We ran PET-MAD-S 1.6 (machine-learned potential) on Ga1 Ge1 Ta3 V3 [R3] (under 5 GPa pressure) and found that its volume per atom is 14.8 A^3/atom.

When MnZnOS [P3m1] (-2.25% uniaxial strain along [0001]) is calculated with PBE, the volume per atom is 16.6 A^3/atom.

When Br1 Na2 P1 Tl2 [P4mm] is calculated with PET-MAD-S 1.6 (machine-learned potential), the volume per atom is 29.7 A^3/atom.

We ran SevenNet-0 (machine-learned potential) on WMoN2 [P-3m1] (-2% biaxial strain in the (11-20) plane) and found that its volume per atom is 10.1 A^3/atom.